First-principles data

| Formula | Case | Method | Remark | Result |
|---|---|---|---|---|
| cleavage of the Ge–O bond in Ge(OH)3-OH by OH⁻ in aqueous solution | microsolvated by 3 extra waters, 1 mol/L etchant, associative route | ωB97M-V/SMD//B3LYP-D4 | this method missed its lab check | gas-phase electronic term ΔE‡_gas of the Gibbs energy of activation at 25 °C 47.9 kJ/mol; contribution of implicit solvation to the free energy of activation at 25 °C 4.8 kJ/mol; zero-point correction to the Gibbs free energy barrier at 25 °C -8.7 kJ/mol; thermal enthalpy term in the activation free energy at 25 °C -1.3 kJ/mol; −TΔS contribution to ΔG‡ at 25 °C 0.7 kJ/mol |
| oxidation of SiF3-SiH3 (a cluster analogue of silicon) at its Si-Si linkage by H2O2 plus NH3 in aqueous media | stepwise oxidation mechanism, with 3 additional explicit waters, etchant as a preformed complex at 1 M | ωB97M-V/SMD//B3LYP-D4 | this method missed its lab check; a deeper minimum may come first, from which it would be higher | gas-phase electronic term ΔE‡_gas of the Gibbs energy of activation at 25 °C -3.1 kJ/mol; contribution of implicit solvation to the free energy of activation at 25 °C 45.1 kJ/mol; zero-point correction to the Gibbs free energy barrier at 25 °C -5.6 kJ/mol; thermal enthalpy term in the activation free energy at 25 °C -1.0 kJ/mol; −TΔS contribution to ΔG‡ at 25 °C 2.3 kJ/mol |
| the aqueous cleavage of the In-O bond of In(OH)2(H2O)-OZn(OH)(H2O)2 (a cluster model of an oxide of In, Ga, Zn or Sn, such as IGZO or ITO) by HCl | 3 further explicit waters, etchant at 1 mol/L, its parts already together, a path on which the metal first binds the new group | ωB97M-V/SMD//B3LYP-D4 | this method missed its lab check; the metal has fewer neighbors than in many solids, so may react far more easily than its film; the metal may hold too few waters; ωB97M-V's barriers on metals are below measured ones; forms with a further bridge, which can be much lower, were left out | gas-phase electronic term ΔE‡_gas of the Gibbs energy of activation at 25 °C 76.1 kJ/mol; contribution of implicit solvation to the free energy of activation at 25 °C -43.3 kJ/mol; thermal enthalpy term in the activation free energy at 25 °C -2.3 kJ/mol; −TΔS contribution to ΔG‡ at 25 °C 6.6 kJ/mol |
| aqueous reaction of water with the AlN model cluster AlCl2(H2O)-NH2 that breaks the Al–N bond | neat H₂O, hydrolytic route, 3 added explicit H₂O | ωB97M-V/SMD//B3LYP-D4 | this method missed its lab check; the metal has fewer neighbors than in many solids, so may react far more easily than its film; the metal may hold too few waters; ωB97M-V's barriers on metals are below measured ones | gas-phase electronic term ΔE‡_gas of the Gibbs energy of activation at 25 °C 32.7 kJ/mol; contribution of implicit solvation to the free energy of activation at 25 °C 26.4 kJ/mol; zero-point correction to the Gibbs free energy barrier at 25 °C -11.4 kJ/mol; thermal enthalpy term in the activation free energy at 25 °C 3.8 kJ/mol; −TΔS contribution to ΔG‡ at 25 °C -13.3 kJ/mol |
| aqueous cleavage of the Si-Si bond of Si(OH)-Si at a corner of a ten-atom cage cut from silicon and capped with H, as on a (111) face (a cluster model of silicon) by water (helped by NH3) | 3 extra explicit H2O, [etchant] = 1 M, direct route, no adduct | ωB97M-V/SMD//B3LYP-D4 | this method missed its lab check | gas-phase electronic term ΔE‡_gas of the Gibbs energy of activation at 25 °C -21.9 kJ/mol; contribution of implicit solvation to the free energy of activation at 25 °C 19.1 kJ/mol; zero-point correction to the Gibbs free energy barrier at 25 °C 2.0 kJ/mol; thermal enthalpy term in the activation free energy at 25 °C -1.6 kJ/mol; −TΔS contribution to ΔG‡ at 25 °C 59.8 kJ/mol |
| oxidation of the Ge-H bond of Ge(SiH3)3-H (SiGe cluster model) by H2O2(aq) with F⁻(aq) | concerted oxidation pathway, 3 extra explicit waters, 1 mol L⁻¹ pre-associated etchant | ωB97M-V/SMD//B3LYP-D4 | this method missed its lab check; B3LYP-D4 and ωB97M-V disagree, so the saddle may be misplaced; probably too high, as this functional overestimates saddles with a long O-O bond; ωB97M-V's barriers for Ge and SiGe are far above those from measured etch rates | gas-phase electronic term ΔE‡_gas of the Gibbs energy of activation at 25 °C 109.3 kJ/mol; contribution of implicit solvation to the free energy of activation at 25 °C 10.9 kJ/mol; zero-point correction to the Gibbs free energy barrier at 25 °C -9.1 kJ/mol; thermal enthalpy term in the activation free energy at 25 °C 4.3 kJ/mol; −TΔS contribution to ΔG‡ at 25 °C 41.1 kJ/mol |
| aqueous wet-etch step in which water breaks the Si-Br bond of the post-halogen-etch silicon model cluster Si(SiH3)3-Br | 6 additional explicit water molecules, pure water, associative mechanism | ωB97M-V/SMD//B3LYP-D4 | this method missed its lab check; rough, as its top isn't a saddle | gas-phase electronic term ΔE‡_gas of the Gibbs energy of activation at 25 °C -22.1 kJ/mol; contribution of implicit solvation to the free energy of activation at 25 °C -3.0 kJ/mol; zero-point correction to the Gibbs free energy barrier at 25 °C 4.5 kJ/mol; thermal enthalpy term in the activation free energy at 25 °C 2.4 kJ/mol; −TΔS contribution to ΔG‡ at 25 °C 43.8 kJ/mol |
| the aqueous cleavage of the Ge-O bond of Ge(OGeH3)2(OH)-OGeH3 (a cluster model of GeO2) by HF | 3 further explicit waters, etchant at 1 mol/L, associative path | ωB97M-V/SMD//B3LYP-D4 | this method missed its lab check | gas-phase electronic term ΔE‡_gas of the Gibbs energy of activation at 25 °C -50.1 kJ/mol; contribution of implicit solvation to the free energy of activation at 25 °C 33.0 kJ/mol; zero-point correction to the Gibbs free energy barrier at 25 °C 7.0 kJ/mol; thermal enthalpy term in the activation free energy at 25 °C -2.9 kJ/mol; −TΔS contribution to ΔG‡ at 25 °C 58.8 kJ/mol |
| breaking of the Al-As bond in a cluster model of AlAs, Al(OH)2(H2O)-AsH2, on reaction with HCl in the aqueous phase | direct reaction with 1 M pre-associated etchant without forming an adduct, 3 extra explicit solvent waters | ωB97M-V/SMD//B3LYP-D4 | this method missed its lab check; the metal has fewer neighbors than in many solids, so may react far more easily than its film; the metal may hold too few waters; ωB97M-V's barriers on metals are below measured ones | gas-phase electronic term ΔE‡_gas of the Gibbs energy of activation at 25 °C 148.0 kJ/mol; contribution of implicit solvation to the free energy of activation at 25 °C -88.8 kJ/mol; zero-point correction to the Gibbs free energy barrier at 25 °C -12.1 kJ/mol; thermal enthalpy term in the activation free energy at 25 °C -2.7 kJ/mol; −TΔS contribution to ΔG‡ at 25 °C 6.3 kJ/mol |
| aqueous reaction of water with the SiGe model cluster GeH2F-SiH3 that breaks the Ge–Si bond | direct mechanism in pure water, no adduct, 3 extra explicit H2O | ωB97M-V/SMD//B3LYP-D4 | this method missed its lab check; ωB97M-V's barriers for Ge and SiGe are far above those from measured etch rates | gas-phase electronic term ΔE‡_gas of the Gibbs energy of activation at 25 °C 183.6 kJ/mol; contribution of implicit solvation to the free energy of activation at 25 °C -53.8 kJ/mol; zero-point correction to the Gibbs free energy barrier at 25 °C -4.1 kJ/mol; thermal enthalpy term in the activation free energy at 25 °C 0.6 kJ/mol; −TΔS contribution to ΔG‡ at 25 °C 39.7 kJ/mol |
| aqueous cleavage of the Si-Si bond of Si(OH)-Si at a corner of a ten-atom cage cut from silicon and capped with H, as on a (111) face (a cluster model of silicon) by F⁻ with NH4⁺ | associative mechanism, 3 additional explicit waters, preformed etchant complex at 1 mol/L | ωB97M-V/SMD//B3LYP-D4 | this method missed its lab check | gas-phase electronic term ΔE‡_gas of the Gibbs energy of activation at 25 °C -22.2 kJ/mol; contribution of implicit solvation to the free energy of activation at 25 °C 38.9 kJ/mol; zero-point correction to the Gibbs free energy barrier at 25 °C -5.2 kJ/mol; thermal enthalpy term in the activation free energy at 25 °C 0.1 kJ/mol; −TΔS contribution to ΔG‡ at 25 °C 56.6 kJ/mol |
| Si–Ge bond scission in SiH2(OH)-GeH3, a molecular model of SiGe, via acidic hydrolysis with H3O⁺ in water | 3 extra explicit H2O, [etchant] = 1 M, direct route, no adduct | ωB97M-V/SMD//B3LYP-D4 | this method missed its lab check; probably too high, as the hydronium must stay beside the bond; ωB97M-V's barriers for Ge and SiGe are far above those from measured etch rates | gas-phase electronic term ΔE‡_gas of the Gibbs energy of activation at 25 °C 282.1 kJ/mol; contribution of implicit solvation to the free energy of activation at 25 °C -214.6 kJ/mol; zero-point correction to the Gibbs free energy barrier at 25 °C 8.3 kJ/mol; thermal enthalpy term in the activation free energy at 25 °C -5.4 kJ/mol; −TΔS contribution to ΔG‡ at 25 °C 59.3 kJ/mol |
| the aqueous cleavage of the Si-Ge bond of Si(GeH3)(SiH3)(OH)-GeH3 (a cluster model of SiGe) by HF2⁻ | 3 further explicit waters, etchant at 1 mol/L, associative path | ωB97M-V/SMD//B3LYP-D4 | this method missed its lab check; ωB97M-V's barriers for Ge and SiGe are far above those from measured etch rates | gas-phase electronic term ΔE‡_gas of the Gibbs energy of activation at 25 °C -95.2 kJ/mol; contribution of implicit solvation to the free energy of activation at 25 °C 87.2 kJ/mol; zero-point correction to the Gibbs free energy barrier at 25 °C 6.5 kJ/mol; thermal enthalpy term in the activation free energy at 25 °C -2.3 kJ/mol; −TΔS contribution to ΔG‡ at 25 °C 60.3 kJ/mol |
| Ge–Ge bond cleavage by water in the Ge cluster model Ge(GeH3)(OH)F-GeH3 in the aqueous phase | 3 additional explicit water molecules, pure water, associative mechanism | ωB97M-V/SMD//B3LYP-D4 | this method missed its lab check; ωB97M-V's barriers for Ge and SiGe are far above those from measured etch rates | gas-phase electronic term ΔE‡_gas of the Gibbs energy of activation at 25 °C 108.5 kJ/mol; contribution of implicit solvation to the free energy of activation at 25 °C -18.3 kJ/mol; zero-point correction to the Gibbs free energy barrier at 25 °C 0.8 kJ/mol; thermal enthalpy term in the activation free energy at 25 °C -2.5 kJ/mol; −TΔS contribution to ΔG‡ at 25 °C 49.5 kJ/mol |
| aqueous cleavage of the Si-Si bond of Si(OSiH3)2(SiH3)-SiH3 (a cluster model of silicon under its native oxide) by F⁻ | microsolvated by 3 extra waters, 1 mol/L etchant, associative route | ωB97M-V/SMD//B3LYP-D4 | this method missed its lab check; B3LYP-D4 and ωB97M-V disagree, so the saddle may be misplaced | gas-phase electronic term ΔE‡_gas of the Gibbs energy of activation at 25 °C -97.8 kJ/mol; contribution of implicit solvation to the free energy of activation at 25 °C 76.8 kJ/mol; zero-point correction to the Gibbs free energy barrier at 25 °C 10.5 kJ/mol; thermal enthalpy term in the activation free energy at 25 °C -5.1 kJ/mol; −TΔS contribution to ΔG‡ at 25 °C 70.5 kJ/mol |
| aqueous ring-opening hydrolysis of Si(NH2)2NH(SiH2NH) (a cluster representing silicon nitride) via H3PO4-assisted Si–N cleavage at Si(NH2)2-NH | microsolvated by 3 extra waters, 1 mol/L etchant, associative route | ωB97M-V/SMD//B3LYP-D4 | this method missed its lab check; ωB97M-V's Si-N barriers are far below those from measured etch rates | gas-phase electronic term ΔE‡_gas of the Gibbs energy of activation at 25 °C 18.9 kJ/mol; contribution of implicit solvation to the free energy of activation at 25 °C -19.2 kJ/mol; zero-point correction to the Gibbs free energy barrier at 25 °C 4.8 kJ/mol; thermal enthalpy term in the activation free energy at 25 °C -3.6 kJ/mol; −TΔS contribution to ΔG‡ at 25 °C 8.3 kJ/mol |
| aqueous oxidation of the Si-Si bond of SiH(OH)-SiH2 in the ring SiH(OH)(SiH2)3 (a cluster model of amorphous silicon) by H2O2 | 1 M etchant, +3 explicit H2O, multi-step oxidation | ωB97M-V/SMD//B3LYP-D4 | this method missed its lab check | gas-phase electronic term ΔE‡_gas of the Gibbs energy of activation at 25 °C -12.4 kJ/mol; contribution of implicit solvation to the free energy of activation at 25 °C 38.1 kJ/mol; zero-point correction to the Gibbs free energy barrier at 25 °C -2.1 kJ/mol; thermal enthalpy term in the activation free energy at 25 °C -3.1 kJ/mol; −TΔS contribution to ΔG‡ at 25 °C 59.2 kJ/mol |
| aqueous-phase water attack that cleaves the Si-O bond of a low-k carbon-doped oxide model (the Si(CH3)3-OH cluster) | direct mechanism in pure water, no adduct, 3 extra explicit H2O | ωB97M-V/SMD//B3LYP-D4 | this method missed its lab check | gas-phase electronic term ΔE‡_gas of the Gibbs energy of activation at 25 °C 123.2 kJ/mol; contribution of implicit solvation to the free energy of activation at 25 °C -16.0 kJ/mol; zero-point correction to the Gibbs free energy barrier at 25 °C 1.7 kJ/mol; thermal enthalpy term in the activation free energy at 25 °C -3.6 kJ/mol; −TΔS contribution to ΔG‡ at 25 °C 49.9 kJ/mol |
| cleavage of the Sc–N bond by aqueous F⁻ in the Sc(OH)F(H2O)-NHSc(OH)2(H2O) cluster model of ScN | 3 extra explicit H2O, [etchant] = 1 M, incoming ligand coordinates to the metal first | ωB97M-V/SMD//B3LYP-D4 | this method missed its lab check; the metal has fewer neighbors than in many solids, so may react far more easily than its film; the metal may hold too few waters; ωB97M-V's barriers on metals are below measured ones; forms with a further bridge, which can be much lower, were left out | gas-phase electronic term ΔE‡_gas of the Gibbs energy of activation at 25 °C 90.3 kJ/mol; contribution of implicit solvation to the free energy of activation at 25 °C -34.5 kJ/mol; zero-point correction to the Gibbs free energy barrier at 25 °C -7.5 kJ/mol; thermal enthalpy term in the activation free energy at 25 °C 1.2 kJ/mol; −TΔS contribution to ΔG‡ at 25 °C -2.9 kJ/mol |
| aqueous reaction of water with the GeO2 model cluster Ge(OH)3-OGe(OH)3 that breaks the Ge–O bond | 2 additional explicit water molecules, pure water, associative mechanism | ωB97M-V/SMD//B3LYP-D4 | this method missed its lab check | gas-phase electronic term ΔE‡_gas of the Gibbs energy of activation at 25 °C -38.6 kJ/mol; contribution of implicit solvation to the free energy of activation at 25 °C 20.4 kJ/mol; zero-point correction to the Gibbs free energy barrier at 25 °C 20.0 kJ/mol; thermal enthalpy term in the activation free energy at 25 °C -9.9 kJ/mol; −TΔS contribution to ΔG‡ at 25 °C 67.7 kJ/mol |
| splitting of ScCl2(H2O)-OSc(OH)2(H2O) (Sc2O3 model cluster) at the Sc–O bond by H2O2 (its O–O bond remaining unbroken) under aqueous conditions | 3 extra explicit H2O, [etchant] = 1 M, incoming ligand coordinates to the metal first | ωB97M-V/SMD//B3LYP-D4 | this method missed its lab check; the metal has fewer neighbors than in many solids, so may react far more easily than its film; the metal may hold too few waters; ωB97M-V's barriers on metals are below measured ones; forms with a further bridge, which can be much lower, were left out | gas-phase electronic term ΔE‡_gas of the Gibbs energy of activation at 25 °C -87.8 kJ/mol; contribution of implicit solvation to the free energy of activation at 25 °C 145.2 kJ/mol; zero-point correction to the Gibbs free energy barrier at 25 °C -5.2 kJ/mol; thermal enthalpy term in the activation free energy at 25 °C -2.6 kJ/mol; −TΔS contribution to ΔG‡ at 25 °C 4.3 kJ/mol |
| aqueous oxidation of the Si-H bond of SiH2(GeH3)-H (a SiGe cluster model) by peracetic acid with HF | stepwise oxidation mechanism, with 3 additional explicit waters, etchant as a preformed complex at 1 M | ωB97M-V/SMD//B3LYP-D4 | this method missed its lab check | gas-phase electronic term ΔE‡_gas of the Gibbs energy of activation at 25 °C 115.3 kJ/mol; contribution of implicit solvation to the free energy of activation at 25 °C -22.1 kJ/mol; zero-point correction to the Gibbs free energy barrier at 25 °C -0.6 kJ/mol; thermal enthalpy term in the activation free energy at 25 °C 1.3 kJ/mol; −TΔS contribution to ΔG‡ at 25 °C 45.8 kJ/mol |
| aqueous oxidation of the SiH(OH)-Si back bond at an edge site of an H-capped Si10 cluster modelling silicon (100), by H2O2 with NH3 | stepwise oxidation mechanism, with 3 additional explicit waters, etchant as a preformed complex at 1 M | ωB97M-V/SMD//B3LYP-D4 | this method missed its lab check | gas-phase electronic term ΔE‡_gas of the Gibbs energy of activation at 25 °C -15.3 kJ/mol; contribution of implicit solvation to the free energy of activation at 25 °C -11.2 kJ/mol; zero-point correction to the Gibbs free energy barrier at 25 °C 13.2 kJ/mol; thermal enthalpy term in the activation free energy at 25 °C -2.5 kJ/mol; −TΔS contribution to ΔG‡ at 25 °C 63.7 kJ/mol |
| HF-assisted [BF3-F]⁻ + H2O reaction (B–F bond cleavage, aqueous) | 3 extra explicit H2O, [etchant] = 1 M, direct route, no adduct | ωB97M-V/SMD//B3LYP-D4 | this method missed its lab check | gas-phase electronic term ΔE‡_gas of the Gibbs energy of activation at 25 °C 45.0 kJ/mol; contribution of implicit solvation to the free energy of activation at 25 °C 51.7 kJ/mol; zero-point correction to the Gibbs free energy barrier at 25 °C -2.4 kJ/mol; thermal enthalpy term in the activation free energy at 25 °C 4.9 kJ/mol; −TΔS contribution to ΔG‡ at 25 °C 39.9 kJ/mol |